Relaxed structures from a DFT study of C on Si's site near the interface of nitrided SiO2 on 4H-SiC(11-20)

They can include metastable forms and reference structures, such as a clean host or a free molecule. Learned potentials proposed many of the starting structures, and made any amorphous part.

A periodic cell (C69H4N12O60Si106, charge -2), relaxed in r2SCAN:
251
Lattice="10.6618 0 0 0 10.0772 0 0.2082 1.0451 27.3764" pbc="T T T"
Si 2.629 0.167 0.606
C 2.716 2.128 0.564
Si 0.939 2.877 0.643
Si 8.013 0.399 0.733
Si 9.943 5.383 0.69
Si 6.195 7.813 0.719
C 6.299 9.687 0.703
Si 6.26 2.849 0.792
Si 4.582 5.283 0.786
Si 0.93 7.838 0.777
N 0.999 9.602 0.849
N 7.846 2.149 0.909
N 0.869 4.64 0.851
N 6.206 4.602 0.898
N 4.619 7.036 0.903
N 10.003 7.134 0.899
C 0.033 2.123 2.132
C 8.926 4.663 2.124
C 3.613 9.654 2.126
Si 0.069 0.233 2.178
Si 5.37 0.258 2.208
C 5.339 2.141 2.246
Si 3.575 2.74 2.212
Si 8.903 2.772 2.185
C 3.575 4.638 2.22
Si 1.811 5.268 2.211
Si 7.156 5.279 2.207
C 1.868 7.149 2.218
C 7.199 7.166 2.153
Si 3.64 7.748 2.214
Si 8.974 7.794 2.19
C 8.956 9.696 2.156
Si 2.712 0.212 3.72
Si 8.062 0.242 3.745
C 2.685 2.112 3.726
Si 0.909 2.746 3.733
C 0.926 4.639 3.748
Si 9.813 5.277 3.739
Si 6.29 7.793 3.744
C 0.931 9.681 3.738
C 6.279 9.685 3.728
C 8.056 2.145 3.751
Si 6.262 2.761 3.773
C 6.277 4.655 3.759
Si 4.486 5.268 3.772
C 4.509 7.17 3.764
C 9.822 7.178 3.751
Si 0.95 7.788 3.765
Si 0.052 0.232 5.293
Si 5.387 0.231 5.284
C 0.041 2.126 5.274
C 5.372 2.127 5.287
Si 3.59 2.744 5.287
Si 8.929 2.754 5.302
C 3.594 4.633 5.288
C 8.929 4.644 5.274
Si 1.816 5.267 5.298
Si 7.154 5.276 5.303
C 1.831 7.164 5.288
C 7.166 7.17 5.276
Si 3.611 7.789 5.3
Si 8.941 7.792 5.301
C 3.606 9.678 5.261
C 8.937 9.681 5.277
C 2.706 2.124 6.817
C 8.039 2.128 6.83
Si 0.93 2.75 6.83
Si 6.261 2.752 6.837
C 0.93 4.638 6.823
C 6.263 4.641 6.824
Si 4.485 5.269 6.838
Si 9.819 5.272 6.834
C 4.492 7.165 6.824
C 9.824 7.166 6.826
Si 0.939 7.788 6.84
Si 6.27 7.789 6.829
C 0.939 9.678 6.821
C 6.27 9.678 6.81
Si 2.714 10.307 6.824
Si 8.048 10.309 6.834
C 7.158 7.163 8.347
C 5.372 2.125 8.352
C 10.706 2.124 8.356
Si 8.929 2.748 8.387
Si 3.595 2.75 8.376
C 3.592 4.638 8.357
C 8.927 4.636 8.358
Si 1.816 5.274 8.377
Si 7.151 5.271 8.376
C 1.82 7.167 8.359
Si 3.597 7.787 8.376
Si 8.935 7.785 8.383
C 3.603 9.679 8.35
C 8.938 9.676 8.357
Si 5.382 10.307 8.363
Si 10.714 10.305 8.382
C 2.704 2.125 9.907
C 8.038 2.123 9.915
Si 6.261 2.749 9.904
Si 0.925 2.753 9.916
C 0.925 4.638 9.896
C 6.259 4.637 9.893
Si 4.485 5.274 9.907
Si 9.808 5.265 9.92
C 4.489 7.167 9.889
C 9.817 7.157 9.907
Si 0.937 7.781 9.938
Si 6.266 7.782 9.907
C 0.943 9.676 9.909
C 6.281 9.67 9.871
Si 2.719 10.305 9.915
Si 8.053 10.303 9.918
C 5.383 2.113 11.414
C 10.697 2.128 11.434
C 3.6 4.643 11.424
C 8.908 4.629 11.449
Si 1.815 5.29 11.445
C 1.816 7.18 11.443
C 7.14 7.164 11.418
Si 3.583 7.779 11.448
C 3.628 9.683 11.43
C 8.944 9.673 11.432
Si 5.415 10.288 11.423
Si 8.915 2.728 11.493
Si 3.598 2.758 11.457
Si 7.131 5.273 11.46
Si 8.915 7.785 11.46
Si 10.729 10.308 11.475
C 2.677 2.147 13.024
Si 0.889 2.72 13.016
Si 6.263 2.732 12.98
C 0.906 4.626 12.969
C 6.244 4.595 12.994
Si 4.478 5.277 12.988
Si 9.804 5.316 12.975
C 4.503 7.154 12.96
C 9.815 7.197 12.961
C 1.013 9.741 13.011
C 6.302 9.652 12.955
Si 2.741 10.339 12.972
C 8.04 2.071 13.076
Si 6.298 7.727 13.051
Si 0.887 7.869 13.135
Si 8.111 10.187 13.057
N 5.217 2.115 14.243
N 2.017 7.09 14.248
N 10.608 1.999 14.338
N 3.482 4.612 14.311
C 9.876 8.055 14.269
N 9.179 9.434 14.281
Si 1.867 5.37 14.4
N 7.018 7.027 14.364
Si 3.587 7.793 14.44
Si 5.366 10.431 14.357
Si 3.651 2.865 14.45
C 8.976 4.69 14.536
Si 7.179 5.393 14.464
C 3.668 9.665 14.463
Si 10.678 10.278 14.535
Si 9.028 2.778 14.554
H 3.143 10.023 15.358
O 9.733 7.283 15.486
O 6.389 10.18 15.58
O 0.88 5.175 15.71
H 8.467 2.28 15.834
O 6.5 4.701 15.807
Si 9.954 5.682 15.781
O 4.149 7.288 15.887
O 3.159 2.499 15.991
O 0.548 9.936 16.09
O 4.177 4.661 17.13
Si 6.426 10 17.144
Si 5.777 4.984 17.186
O 9.498 5.397 17.337
Si 3.343 3.312 17.389
Si 4.684 7.543 17.369
O 5.194 9.06 17.59
O 7.826 9.376 17.594
O 5.887 6.512 17.696
Si 0.588 9.977 17.703
O 6.381 1.361 17.849
O 1.91 3.608 18.05
O 0.426 1.439 18.155
O 6.395 3.978 18.299
O 2.002 9.434 18.295
O 4.19 2.493 18.527
O 3.489 7.303 18.452
O 10.128 9.171 18.592
Si 5.8 2.549 18.734
Si 9.864 5.148 18.874
Si 0.909 2.73 18.954
Si 8.571 9.332 19.004
O 10.252 3.617 19.242
O 0.474 6.073 19.308
Si 2.811 8.477 19.316
O 7.924 8.098 19.832
O 8.647 5.563 19.883
O 4.023 9.269 20.043
O 8.294 10.634 19.957
O 1.707 2.309 20.308
O 6.274 2.336 20.26
O 1.863 7.891 20.509
Si 0.703 6.801 20.73
Si 8.475 6.917 20.762
Si 7.212 1.226 20.961
O 9.951 7.429 21.239
Si 4.573 9.807 21.447
O 6.159 10.171 21.489
O 3.715 1.067 21.726
Si 2.327 1.879 21.712
O 1.058 5.719 21.901
O 7.512 6.662 22.036
O 8.058 1.984 22.131
O 1.185 0.993 22.467
O 2.675 3.17 22.639
O 9.697 4.127 22.647
O 4.293 8.657 22.558
O 7.017 4.252 22.936
Si 8.333 3.299 23.036
Si 0.195 5.171 23.156
Si 6.859 5.834 23.274
O 5.317 6.346 23.52
Si 4.942 7.918 23.831
O 10.187 6.375 23.977
O 6.397 8.556 24.064
Si 1.028 10.859 24.059
Si 2.324 3.4 24.196
O 1.213 4.555 24.244
O 10.137 10.743 24.429
O 1.906 9.597 24.52
O 8.586 2.811 24.572
O 7.69 6.013 24.666
O 1.65 2.069 24.822
O 8.896 8.277 25.05
O 7.567 10.54 25.014
O 3.608 3.749 25.094
Si 9.103 6.674 25.116
O 4.005 8.228 25.131
Si 8.899 1.354 25.194
Si 7.439 8.951 25.204
Si 2.845 9.177 25.769
Si 4.039 3.991 26.63
O 9.535 6.13 26.578
O 6.912 8.407 26.624
O 3.388 10.494 26.611
O 9.171 1.326 26.78
O 5.592 3.472 26.833
H 0.41 3.615 26.78
O 4.109 5.62 26.846
O 1.879 8.371 26.788
H 5.966 11.078 27.19

A periodic cell (C69H4N12O60Si106, charge -2), relaxed in r2SCAN:
251
Lattice="10.6618 0 0 0 10.0772 0 0.2082 1.0451 27.3764" pbc="T T T"
Si 2.614 0.165 0.628
C 2.702 2.12 0.584
Si 0.928 2.871 0.675
Si 9.928 5.376 0.703
Si 6.175 7.809 0.728
C 6.286 9.682 0.71
Si 7.997 0.392 0.752
Si 6.243 2.839 0.815
Si 4.567 5.273 0.798
Si 0.918 7.827 0.78
N 7.833 2.141 0.93
N 0.852 4.635 0.857
N 6.19 4.592 0.906
N 4.601 7.027 0.899
N 9.99 7.126 0.893
N 0.983 9.59 0.854
C 8.911 4.657 2.132
C 7.191 7.156 2.146
C 3.601 9.648 2.133
Si 0.06 0.226 2.192
Si 5.356 0.249 2.219
C 0.019 2.114 2.159
Si 3.558 2.736 2.235
Si 8.894 2.767 2.209
C 3.562 4.63 2.232
Si 1.801 5.258 2.221
Si 7.144 5.272 2.214
C 1.861 7.137 2.213
Si 3.631 7.744 2.22
Si 8.964 7.787 2.187
C 8.946 9.685 2.161
C 5.324 2.134 2.271
Si 2.701 0.203 3.727
Si 9.807 5.268 3.743
C 9.822 7.167 3.742
Si 6.286 7.788 3.735
C 0.924 9.675 3.747
C 6.271 9.678 3.736
Si 8.055 0.237 3.754
C 2.673 2.105 3.757
C 8.044 2.138 3.774
Si 0.898 2.743 3.753
Si 6.255 2.756 3.795
C 0.917 4.632 3.76
C 6.269 4.648 3.769
Si 4.479 5.265 3.777
C 4.509 7.159 3.761
Si 0.95 7.785 3.762
Si 0.048 0.222 5.295
Si 5.384 0.227 5.287
C 5.364 2.121 5.315
C 10.694 2.119 5.306
Si 3.586 2.739 5.306
Si 8.922 2.751 5.316
C 3.596 4.626 5.301
C 8.927 4.636 5.284
Si 1.82 5.262 5.291
Si 7.156 5.269 5.299
C 1.84 7.155 5.28
C 7.173 7.163 5.263
Si 3.615 7.785 5.286
Si 8.948 7.789 5.285
C 3.605 9.673 5.268
C 8.936 9.675 5.279
C 2.703 2.12 6.849
Si 0.931 2.746 6.845
Si 6.259 2.751 6.847
C 0.941 4.631 6.831
C 6.27 4.636 6.835
Si 4.496 5.263 6.833
Si 9.83 5.268 6.82
C 4.506 7.158 6.816
C 9.841 7.157 6.811
Si 0.95 7.786 6.816
Si 6.28 7.791 6.808
C 0.945 9.671 6.832
C 6.274 9.674 6.814
Si 2.716 10.307 6.829
Si 8.046 10.305 6.824
C 8.035 2.123 6.857
C 1.852 7.155 8.341
C 7.182 7.158 8.328
Si 8.958 7.784 8.343
Si 5.388 10.301 8.349
C 5.371 2.122 8.382
C 10.705 2.117 8.387
Si 3.598 2.748 8.385
Si 8.934 2.746 8.39
C 3.61 4.633 8.373
C 8.946 4.632 8.363
Si 1.837 5.261 8.36
Si 7.172 5.27 8.354
Si 3.626 7.788 8.356
C 3.613 9.675 8.36
C 8.949 9.67 8.355
Si 0.064 10.3 8.377
C 2.712 2.119 9.942
C 8.039 2.12 9.934
Si 0.933 2.738 9.92
Si 6.268 2.751 9.907
C 0.952 4.624 9.905
C 6.285 4.638 9.898
Si 4.511 5.269 9.894
Si 9.841 5.253 9.893
C 9.863 7.147 9.877
C 4.52 7.162 9.896
Si 0.974 7.781 9.88
Si 6.293 7.793 9.855
C 0.961 9.666 9.923
C 6.286 9.676 9.878
Si 2.729 10.299 9.907
Si 8.06 10.308 9.892
C 5.387 2.138 11.448
C 3.644 4.645 11.447
C 8.941 4.619 11.445
Si 1.852 5.246 11.425
Si 7.172 5.273 11.418
C 1.859 7.152 11.416
C 7.202 7.17 11.37
Si 3.657 7.785 11.443
Si 8.982 7.79 11.391
C 8.957 9.672 11.418
Si 5.416 10.312 11.406
C 10.707 2.102 11.464
Si 8.924 2.718 11.479
Si 3.6 2.753 11.47
C 3.629 9.68 11.458
Si 10.731 10.279 11.466
Si 9.857 5.268 12.939
Si 6.406 7.804 12.94
C 6.312 9.68 12.941
Si 0.885 2.677 13.03
Si 6.275 2.759 12.989
C 0.945 4.606 12.984
C 6.308 4.661 13.024
Si 4.52 5.276 12.996
C 4.626 7.158 13.025
C 9.842 7.193 13.002
Si 1.003 7.779 12.967
Si 8.097 10.213 13
Si 2.726 10.319 13.004
C 2.669 2.123 13.062
C 8.035 2.072 13.077
C 0.979 9.649 13.078
N 2.061 7.103 14.217
N 7.565 7.185 14.169
C 9.002 7.735 14.225
N 10.556 1.907 14.344
N 5.242 2.137 14.277
N 3.513 4.615 14.32
N 9.029 9.319 14.273
Si 1.905 5.373 14.392
Si 7.332 5.428 14.419
Si 5.376 10.446 14.355
Si 3.657 2.861 14.464
C 9.032 4.645 14.533
Si 3.636 7.811 14.458
C 3.685 9.673 14.482
Si 10.576 10.195 14.546
Si 9.005 2.726 14.551
O 9.597 7.235 15.432
H 3.174 10.023 15.388
O 6.381 10.126 15.581
O 0.912 5.248 15.716
H 8.419 2.279 15.84
O 6.506 5.088 15.779
Si 9.971 5.636 15.788
O 4.209 7.314 15.909
O 3.169 2.521 16.012
O 0.424 9.841 16.098
O 4.194 4.703 17.101
Si 5.773 5.097 17.19
Si 6.402 10.024 17.154
O 9.525 5.389 17.34
Si 3.363 3.353 17.397
Si 4.64 7.607 17.428
O 5.142 9.13 17.621
O 7.781 9.366 17.617
Si 0.53 9.989 17.71
O 6.396 1.411 17.794
O 5.834 6.583 17.818
O 0.412 1.475 18.086
O 1.927 3.628 18.062
O 6.457 4.011 18.172
O 1.95 9.466 18.295
O 4.236 2.567 18.532
O 3.412 7.354 18.454
O 10.086 9.196 18.617
Si 5.85 2.609 18.692
Si 0.913 2.732 18.946
Si 9.868 5.155 18.895
Si 8.528 9.34 19.034
O 10.259 3.624 19.241
O 0.465 6.091 19.325
Si 2.75 8.526 19.342
O 7.883 8.104 19.85
O 8.628 5.577 19.866
O 3.967 9.318 20.047
O 8.27 10.658 19.955
O 6.337 2.42 20.21
O 1.695 2.276 20.289
O 1.811 7.933 20.528
Si 0.673 6.819 20.758
Si 8.441 6.917 20.774
Si 7.203 1.278 20.96
O 9.913 7.442 21.24
O 6.12 10.238 21.447
Si 4.542 9.843 21.455
O 3.691 1.101 21.747
Si 2.29 1.893 21.73
O 1.032 5.74 21.917
O 7.477 6.648 22.031
O 8.049 2.01 22.133
O 1.151 0.997 22.465
O 4.294 8.671 22.54
O 2.617 3.196 22.639
O 9.68 4.145 22.658
O 6.995 4.258 22.947
Si 8.319 3.316 23.061
Si 10.836 5.189 23.185
Si 6.83 5.839 23.293
O 5.29 6.359 23.516
Si 4.927 7.935 23.833
O 10.156 6.397 23.981
O 6.387 8.566 24.046
Si 0.997 10.863 24.067
Si 2.299 3.413 24.217
O 1.2 4.582 24.265
O 10.105 10.748 24.422
O 1.889 9.609 24.515
O 8.572 2.819 24.584
O 7.669 6.024 24.669
O 1.609 2.083 24.815
O 7.54 10.553 25.004
O 3.59 3.738 25.107
Si 9.079 6.689 25.138
O 3.983 8.247 25.115
O 8.87 8.29 25.055
Si 8.876 1.357 25.21
Si 7.411 8.964 25.21
Si 2.822 9.188 25.777
O 9.514 6.127 26.582
O 6.871 8.412 26.614
O 3.365 10.501 26.611
Si 4.024 3.981 26.655
O 9.15 1.321 26.787
O 5.577 3.461 26.849
H 0.396 3.599 26.812
O 1.857 8.367 26.777
O 4.095 5.613 26.85
H 5.951 11.081 27.201

A periodic cell (C69H4N12O60Si106, charge -1, net moment 1 μB), relaxed in r2SCAN:
251
Lattice="10.6618 0 0 0 10.0772 0 0.2082 1.0451 27.3764" pbc="T T T"
Si 2.632 0.167 0.603
C 2.721 2.128 0.564
Si 0.944 2.877 0.641
Si 8.017 0.398 0.732
Si 9.947 5.383 0.687
Si 6.198 7.813 0.716
C 6.303 9.687 0.705
Si 6.265 2.849 0.789
Si 4.587 5.283 0.782
Si 0.933 7.839 0.774
N 7.851 2.148 0.912
N 0.873 4.64 0.853
N 6.21 4.602 0.9
N 4.623 7.035 0.905
N 10.007 7.134 0.902
N 1.002 9.602 0.852
C 0.038 2.123 2.134
C 8.931 4.663 2.127
C 3.617 9.654 2.128
Si 0.073 0.234 2.177
Si 5.375 0.259 2.206
C 5.344 2.142 2.248
Si 3.58 2.74 2.208
Si 8.908 2.773 2.183
C 3.58 4.637 2.221
Si 1.816 5.268 2.208
Si 7.161 5.279 2.204
C 1.872 7.149 2.219
C 7.203 7.166 2.155
Si 3.644 7.748 2.211
Si 8.977 7.794 2.189
C 8.96 9.696 2.16
Si 2.717 0.212 3.716
Si 8.067 0.242 3.743
C 2.69 2.112 3.728
Si 0.915 2.746 3.729
C 0.931 4.639 3.749
Si 9.818 5.277 3.735
Si 6.295 7.793 3.74
C 0.936 9.681 3.741
C 6.284 9.685 3.731
C 8.061 2.145 3.754
Si 6.268 2.761 3.771
C 6.282 4.655 3.761
Si 4.491 5.268 3.768
C 4.514 7.169 3.765
C 9.827 7.178 3.754
Si 0.954 7.788 3.76
Si 0.058 0.232 5.29
Si 5.392 0.231 5.281
C 0.046 2.126 5.277
C 5.378 2.127 5.291
Si 3.596 2.743 5.282
Si 8.935 2.754 5.3
C 3.6 4.633 5.29
C 8.935 4.644 5.277
Si 1.822 5.266 5.292
Si 7.16 5.276 5.299
C 1.837 7.163 5.287
C 7.171 7.17 5.278
Si 3.617 7.789 5.295
Si 8.946 7.793 5.298
C 3.611 9.678 5.264
C 8.942 9.681 5.281
C 2.713 2.124 6.82
C 8.045 2.128 6.835
Si 0.936 2.748 6.825
Si 6.267 2.752 6.834
C 0.936 4.636 6.823
C 6.27 4.641 6.828
Si 4.492 5.268 6.832
Si 9.824 5.272 6.829
C 4.5 7.164 6.825
C 9.831 7.166 6.831
Si 0.946 7.788 6.828
Si 6.277 7.789 6.825
C 0.944 9.677 6.826
C 6.275 9.678 6.815
Si 2.72 10.307 6.821
Si 8.053 10.31 6.831
C 5.379 2.125 8.357
C 10.711 2.123 8.36
Si 3.602 2.748 8.372
Si 8.934 2.749 8.384
C 3.6 4.637 8.359
C 8.933 4.637 8.363
Si 1.824 5.268 8.366
Si 7.158 5.271 8.372
C 1.832 7.163 8.351
C 7.166 7.163 8.351
Si 3.611 7.787 8.368
Si 8.94 7.786 8.378
C 3.609 9.677 8.355
C 8.943 9.677 8.364
Si 5.389 10.307 8.361
Si 10.718 10.307 8.378
C 2.709 2.122 9.91
C 8.044 2.128 9.924
Si 0.93 2.744 9.91
Si 6.264 2.75 9.904
C 0.929 4.631 9.893
C 6.268 4.638 9.898
Si 4.494 5.269 9.901
Si 9.813 5.263 9.916
C 4.506 7.165 9.89
C 9.828 7.158 9.914
Si 0.943 7.784 9.894
Si 6.285 7.784 9.905
C 0.947 9.675 9.918
C 6.285 9.671 9.879
Si 2.726 10.305 9.912
Si 8.057 10.308 9.916
C 5.385 2.114 11.419
C 10.705 2.121 11.443
C 3.606 4.638 11.425
Si 1.825 5.258 11.427
C 1.841 7.161 11.391
C 7.163 7.166 11.431
Si 3.619 7.782 11.434
C 3.623 9.682 11.442
C 8.946 9.679 11.443
Si 5.416 10.292 11.425
Si 8.921 2.731 11.495
Si 3.6 2.751 11.456
C 8.918 4.638 11.459
Si 7.135 5.273 11.46
Si 8.934 7.796 11.457
Si 10.727 10.301 11.482
C 2.67 2.141 13.032
Si 0.892 2.722 13.013
Si 6.256 2.736 12.984
C 0.909 4.634 12.97
C 6.244 4.599 12.997
Si 4.477 5.275 12.988
Si 9.811 5.319 12.982
C 4.508 7.154 12.962
C 9.879 7.252 13.015
Si 1.014 7.804 12.955
C 6.302 9.656 12.962
Si 2.74 10.332 12.994
C 8.04 2.079 13.085
Si 6.303 7.731 13.05
C 1 9.684 13.056
Si 8.098 10.206 13.053
N 5.213 2.121 14.248
N 2.008 7.113 14.215
N 10.597 1.998 14.337
N 3.474 4.618 14.309
C 9.514 8.002 14.278
N 9.164 9.418 14.3
Si 1.867 5.383 14.399
N 7.036 7.032 14.361
Si 3.595 7.801 14.443
Si 5.372 10.439 14.371
Si 3.645 2.867 14.462
C 8.975 4.707 14.54
Si 7.167 5.392 14.469
C 3.676 9.668 14.478
Si 9.017 2.79 14.563
Si 10.671 10.308 14.562
H 3.154 10.018 15.379
O 9.7 7.331 15.48
O 6.405 10.19 15.583
O 0.869 5.239 15.705
H 8.466 2.299 15.848
O 6.495 4.705 15.807
Si 9.936 5.698 15.793
O 4.126 7.268 15.883
O 3.148 2.501 15.995
O 0.525 9.909 16.092
O 4.171 4.658 17.121
Si 5.769 4.982 17.192
Si 6.414 10.001 17.152
O 9.489 5.441 17.34
Si 3.335 3.313 17.4
Si 4.666 7.538 17.368
O 5.169 9.061 17.557
O 7.808 9.368 17.604
O 5.879 6.515 17.685
Si 0.579 9.973 17.719
O 6.361 1.362 17.849
O 1.897 3.614 18.042
O 0.426 1.444 18.129
O 6.39 3.975 18.296
O 1.994 9.426 18.294
O 3.471 7.296 18.442
O 4.181 2.499 18.536
O 10.113 9.173 18.592
Si 5.792 2.55 18.747
Si 0.895 2.734 18.949
Si 9.853 5.158 18.883
Si 8.556 9.333 19.018
O 10.229 3.617 19.206
O 0.47 6.07 19.313
Si 2.806 8.469 19.322
O 7.913 8.098 19.841
O 8.634 5.568 19.883
O 4.031 9.249 20.035
O 8.284 10.642 19.956
O 1.681 2.313 20.303
O 6.272 2.341 20.265
O 1.856 7.889 20.51
Si 0.697 6.797 20.74
Si 8.466 6.918 20.774
Si 7.206 1.229 20.972
O 9.945 7.431 21.238
Si 4.565 9.802 21.444
O 6.15 10.171 21.485
O 3.7 1.062 21.691
Si 2.315 1.878 21.707
O 1.051 5.713 21.902
O 7.507 6.658 22.044
O 8.054 1.981 22.139
O 1.179 0.989 22.463
O 2.673 3.165 22.633
O 9.695 4.12 22.645
O 4.286 8.659 22.559
O 7.014 4.25 22.941
Si 8.33 3.297 23.044
Si 0.191 5.162 23.161
Si 6.851 5.83 23.284
O 5.31 6.346 23.522
Si 4.939 7.918 23.832
O 10.18 6.367 23.977
O 6.395 8.557 24.061
Si 1.027 10.855 24.058
Si 2.326 3.395 24.193
O 1.215 4.549 24.245
O 10.137 10.741 24.43
O 1.906 9.594 24.518
O 8.586 2.81 24.578
O 7.683 6.01 24.674
O 1.654 2.064 24.818
O 8.895 8.273 25.048
O 7.567 10.539 25.019
O 3.611 3.746 25.091
Si 9.099 6.671 25.118
O 4.006 8.228 25.134
Si 8.9 1.352 25.196
Si 7.438 8.949 25.202
Si 2.845 9.176 25.767
Si 4.044 3.99 26.625
O 9.535 6.129 26.58
O 6.914 8.405 26.623
O 3.389 10.493 26.612
O 9.176 1.324 26.783
O 5.596 3.47 26.834
H 0.411 3.613 26.78
O 4.113 5.619 26.846
O 1.881 8.37 26.789
H 5.971 11.078 27.191
